Simulation summary

1. D019 WIr3, (10-11) slab, 16.1 Å film: r2SCAN meta-GGA mean distance to the nearest neighbour 2.658 Å, distance between the film's outermost nuclei 15.35 Å, shortest distance between two atoms 2.585 Å
2. CaLa4Au5 (P4/mmm), (101) slab, 10.8 Å film: r2SCAN meta-GGA mean distance to the nearest neighbour 3.092 Å, distance between the film's outermost nuclei 9.845 Å, shortest distance between two atoms 2.994 Å
3. Ca3Pt2In3 (P-62m), (10-10) slab, 6.4 Å film: r2SCAN meta-GGA mean distance to the nearest neighbour 2.813 Å, distance between the film's outermost nuclei 4.965 Å, shortest distance between two atoms 2.764 Å
4. Hf2AsP (R3m), (11-20) surface, 10.9 Å film: r2SCAN meta-GGA mean distance to the nearest neighbour 2.541 Å, distance between the film's outermost nuclei 9.560 Å, shortest distance between two atoms 2.421 Å
5. CePdAl3 (I4mm), (100) slab, 6.4 Å film: r2SCAN meta-GGA mean distance to the nearest neighbour 2.609 Å, distance between the film's outermost nuclei 4.434 Å, shortest distance between two atoms 2.392 Å
6. Zr3Ru2Si4 (C2/m), (010) slab, 8.0 Å film: r2SCAN meta-GGA mean distance to the nearest neighbour 2.487 Å, distance between the film's outermost nuclei 6.242 Å, shortest distance between two atoms 2.297 Å
7. β-beryllium nitride, (10-10) slab, 7.4 Å film: HSE06 hybrid DFT mean distance to the nearest neighbour 1.646 Å, distance between the film's outermost nuclei 6.415 Å, shortest distance between two atoms 1.527 Å
8. RuRh4 (R-3m), (10-11) slab, 6.9 Å film: r2SCAN meta-GGA mean distance to the nearest neighbour 2.591 Å, distance between the film's outermost nuclei 6.191 Å, shortest distance between two atoms 2.580 Å
9. zinc blende cadmium selenide (F-43m), (110) slab, 4.3 Å film: r2SCAN meta-GGA mean distance to the nearest neighbour 2.580 Å, distance between the film's outermost nuclei 2.599 Å, shortest distance between two atoms 2.580 Å
10. YZnAsO (R-3m), (11-20) slab, 9.8 Å film: HSE06 hybrid DFT mean distance to the nearest neighbour 2.317 Å, distance between the film's outermost nuclei 8.656 Å, shortest distance between two atoms 2.130 Å
11. HfZrCTe (P-3m1), (11-20) surface, 3.5 Å film: r2SCAN meta-GGA mean distance to the nearest neighbour 2.363 Å, distance between the film's outermost nuclei 3.587 Å, shortest distance between two atoms 2.167 Å
12. NbRh (P2_1/m), (010) slab, 9.1 Å film: r2SCAN meta-GGA mean distance to the nearest neighbour 2.616 Å, distance between the film's outermost nuclei 6.811 Å, shortest distance between two atoms 2.614 Å
13. Ba5ZnIn2 (Pbam), (010) slab, 21.2 Å film: r2SCAN meta-GGA mean distance to the nearest neighbour 3.509 Å, distance between the film's outermost nuclei 20.87 Å, shortest distance between two atoms 3.269 Å
14. KAg2PSe4 (I-42m), (100) slab, 13.7 Å film: HSE06 hybrid DFT mean distance to the nearest neighbour 2.461 Å, distance between the film's outermost nuclei 13.22 Å, shortest distance between two atoms 2.195 Å
15. YNi4Ga2Al (R-3m), (11-20) slab, 4.0 Å film: r2SCAN meta-GGA mean distance to the nearest neighbour 2.418 Å, distance between the film's outermost nuclei 2.311 Å, shortest distance between two atoms 2.321 Å
16. Ba2PtAuAl4 (Amm2), (010) surface, 10.7 Å film: r2SCAN meta-GGA mean distance to the nearest neighbour 2.719 Å, distance between the film's outermost nuclei 8.759 Å, shortest distance between two atoms 2.470 Å
17. LaRhSiN (P4/nmm), (100) slab, 5.9 Å film: r2SCAN meta-GGA mean distance to the nearest neighbour 2.054 Å, distance between the film's outermost nuclei 4.164 Å, shortest distance between two atoms 1.748 Å
18. Y3GaSe2 (Immm), (010) surface, 5.7 Å film: r2SCAN meta-GGA mean distance to the nearest neighbour 2.884 Å, distance between the film's outermost nuclei 3.439 Å, shortest distance between two atoms 2.803 Å
19. B2NP (Pmn2_1), (100) slab, 12.9 Å film: HSE06 hybrid DFT mean distance to the nearest neighbour 1.635 Å, distance between the film's outermost nuclei 12.16 Å, shortest distance between two atoms 1.433 Å
20. PtNiZn3 (C2/c), (001) surface, 4.3 Å film: r2SCAN meta-GGA mean distance to the nearest neighbour 2.517 Å, distance between the film's outermost nuclei 2.600 Å, shortest distance between two atoms 2.480 Å
21. PtSSe (P-3m1), nanosheet, 2 layers: r2SCAN+D3(BJ) mean distance to the nearest neighbour 2.439 Å, height between the outermost atoms 8.120 Å, mean spacing of the layers 5.599 Å
22. Cd2Hg2STe3 (Cm), (010) slab, 6.7 Å film: r2SCAN meta-GGA mean distance to the nearest neighbour 2.661 Å, distance between the film's outermost nuclei 5.030 Å, shortest distance between two atoms 2.482 Å
23. MgTaIrZn (F-43m), (110) slab, 8.9 Å film: r2SCAN meta-GGA mean distance to the nearest neighbour 2.626 Å, distance between the film's outermost nuclei 7.345 Å, shortest distance between two atoms 2.545 Å
24. Ge4S2SeTe (P2_1/m), (010) slab, 7.8 Å film: DFT (PBEsol) mean distance to the nearest neighbour 2.499 Å, distance between the film's outermost nuclei 6.474 Å, shortest distance between two atoms 2.415 Å